Boltzmann equation in r²SCAN+rVV10 run on PtSeS (P3m1, No. 156) finished: fraction of the phonon thermal conductivity carried by interband tunneling at 300 K (r2SCAN BTE) = 0.00 %, anisotropy factor κ_lat(max)/κ_lat(min) at T = 300 K from the BTE with the r2SCAN meta-GGA = 20.40, lattice contribution to the thermal conductivity along the least conducting axis at 300 K, calculated by solving the BTE with the r²SCAN functional = 4.02 W/(m·K), average phonon linewidth-to-frequency ratio at 300 K from the Boltzmann transport equation with r2SCAN = 0.30 %, isotropically averaged lattice contribution to the thermal conductivity at 300 K (vdW-corrected r2SCAN) = 55.9 W/(m·K)
linear response in r²SCAN run on MoZn3 (Pm-3m) finished: electron-phonon mass enhancement parameter λ at the r2SCAN level, after any spin-orbit coupling correction = 0.11
PBEsol run on Pd5Pt2 (C2/m) finished: bulk elastic modulus = 229 GPa
r²SCAN+rVV10 run on cristobalite-type boron phosphate (I-4, No. 82) finished: formation enthalpy = -2.51 eV per atom